DFT results

According to DFT-r2SCAN, a Zn atom (bonded to 4 O; 3.59 Å from the defect) at interstitial H (charge -1; as a hydroxyl; nearest metals Zn at 2.4 Å, Ga at 2.4 Å, Ga at 2.6 Å, Ga at 2.8 Å and Zn at 3.1 Å) in amorphous oxide with a metal composition of In:Ga:Zn = 1:3:6 (remark: not checked against measurements; a learned potential made the glass; metals trap two of the electrons, and in HSE06 such forms are almost never as stable as charge +1; without the cell's charged background, about 0.2 eV higher per unit of positive charge; with the core hole its sign may differ) has a ΔE_B(Zn 1s, initial state) with respect to the pristine-film Zn average of -0.13 eV and an initial-state ΔBE(Zn 1s) vs. the same atom without the defect of -0.11 eV.
At the DFT-r2SCAN level, a Zn atom (bonded to 4 O; 3.56 Å from the defect) at an O vacancy (charge +2; the missing O was bonded to 1 Ga and 3 Zn; nearest metals Ga at 1.8 Å, Zn at 2.2 Å, Zn at 2.3 Å, Zn at 2.3 Å and Zn at 3.1 Å) in amorphous Ga-Zn-O with Ga:Zn = 1:2 (remark: not checked against measurements; a learned potential made the glass; without the cell's charged background, about 0.2 eV higher per unit of positive charge; with the core hole its sign may differ) shows a ΔE_B(Zn 1s, initial state) with respect to the pristine-film Zn average of 0.71 eV and an initial-state ΔBE(Zn 1s) vs. the same atom without the defect of 0.06 eV.
At the DFT-r2SCAN level, a Zn atom (bonded to 3 O and 1 H; to 4 O without the defect; 1.71 Å from the defect) (the lower in shift of 2 such) at an O vacancy holding two H (charge 0; as two H on metals; the missing O was bonded to 1 Ga and 3 Zn; nearest metals Ga at 1.8 Å, Zn at 2.0 Å, Zn at 2.7 Å, Zn at 2.8 Å and Zn at 3.1 Å) in amorphous Ga-Zn-O with Ga:Zn = 1:5 (remark: not checked against measurements; a learned potential made the glass; with the core hole its sign may differ) shows a ΔE_B(Zn 1s, initial state) with respect to the pristine-film Zn average of 0.15 eV and an initial-state ΔBE(Zn 1s) vs. the same atom without the defect of 0.55 eV.